{"compound": "bare W(110) surface", "system": "H2 adsorbed on a full inhibitor layer of butylphosphonic acid (bound by BuPO3H2 → PC4H10O3* + ½ H2; 5.4 per nm²), lateral cell area: 1.48 nm²", "method": "r2SCAN+rVV10", "change in the cell's dipole moment on adsorption (positive if its positive end points outward) [e Å]": -0.05, "change in work function on adsorption [eV]": 0.05, "zero-point correction to the adsorption energy [eV]": 0.15, "harmonic entropy of adsorption (250 °C, 1 bar) [J/(mol K)]": -124}
{"compound": "methylated a-SiO₂ (SiOCH model) with 2.8 Si-CH₃ and 1.4 OH per nm²", "system": "FC6H4NH2 adsorbed, lateral cell area: 1.45 nm²", "method": "r2SCAN+rVV10", "remark": "one patch of a glass that a learned potential made; the slab may have a lower form", "change in the cell's dipole moment on adsorption (positive if its positive end points outward) [e Å]": 0.04, "zero-point correction to the adsorption energy [eV]": 0.06, "harmonic entropy of adsorption (250 °C, 1 bar) [J/(mol K)]": -185}